DFT-LDA gives In2AlGaTe2Se2 [P1] (remark: doubtful: it includes the strain energy of another functional's geometry) a ΔH_mix relative to In2AlGaSe4 (Cm) and In2AlGaTe4 (Cm) of 3.999 meV per atom.